Computed values

formula & symmetry & system & functional & remark & result \\
\hline
ordered Mg$_{0.5}$Cd$_{0.25}$Zn$_{0.25}$Se & P3m1, trigonal & (11$\bar{2}$0)-oriented surface, 8.3 Å film & hybrid DFT (HSE06) & - & electron affinity χ 3.5 eV \\
BaThSb$_2$ & R$\bar{3}$m, rhombohedral & - & MACE-MPA-0 (machine-learned potential) & - & Hill shear modulus 27.48 GPa; Hill-averaged Young's modulus 68.70 GPa; elastic modulus C$_{11}$ 79.02 GPa; elastic modulus C$_{12}$ 22.84 GPa; elastic modulus C$_{13}$ 33.73 GPa; elastic modulus C$_{33}$ 74.35 GPa \\
Sc$_5$Sb$_4$Te & I4/m, tetragonal & (001)-oriented surface, 5.8 Å film & DFT (PBEsol) & - & work function 4.1 eV \\
beta-cobalt & - & Ca at a substitutional site, 1 in 27 & DFT (PBEsol) & doubtful & total spin magnetic moment of the cell 40.65 μB \\